Calculated properties

We ran PBEsol on a sheet of PbS and found that its hole conductivity effective mass (directional harmonic mean) is 0.157 mₑ.